Simulation summary

Formula & Theory & Remark & Result \\
\hline
single Mo adatom on S-covered Cu(111) (θ_S = 0.25 ML) & r2SCAN+rVV10 & the added element's arrangement is assumed & distance to the nearest S atom (at the easiest hop's saddle) 2.40 Å; height above the clean surface's outermost atom (at the easiest hop's saddle) 0.48 Å; Bader charge (at the easiest hop's saddle) 0.93 e; magnitude of its Hirshfeld spin moment (at the easiest hop's saddle) 3.01 μB \\
isolated Sb atom on a single MoS$_{2}$ layer & r2SCAN+rVV10 & - & distance to the nearest S atom (at its lowest site) 2.39 Å; height above the clean surface's outermost atom (at its lowest site) 2.38 Å; Bader charge (at its lowest site) 0.29 e; magnitude of its Hirshfeld spin moment (at its lowest site) 0.86 μB \\
single Cu adatom on S-covered Ir(111) (θ_S = 0.25 ML) & r2SCAN+rVV10 & the added element's arrangement is assumed & distance to the nearest S atom (at the easiest hop's saddle) 2.20 Å; height above the clean surface's outermost atom (at the easiest hop's saddle) 0.36 Å; Bader charge (at the easiest hop's saddle) 0.43 e; magnitude of its Hirshfeld spin moment (at the easiest hop's saddle) 0.00 μB \\
isolated W atom on a single WS$_{2}$ layer & r2SCAN+rVV10 & - & distance to the nearest S atom (at the easiest hop's saddle) 2.53 Å; height above the clean surface's outermost atom (at the easiest hop's saddle) 1.97 Å; Bader charge (at the easiest hop's saddle) 0.45 e; magnitude of its Hirshfeld spin moment (at the easiest hop's saddle) 4.77 μB \\
atomic Si on a single HfS$_{2}$ sheet (1T polytype, isolated adatom) & r2SCAN+rVV10 & may depend on the cell and k-mesh & distance to the nearest S atom (at its lowest site) 2.34 Å; height above the clean surface's outermost atom (at its lowest site) 1.20 Å; Bader charge (at its lowest site) 1.26 e; magnitude of its Hirshfeld spin moment (at its lowest site) 0.02 μB \\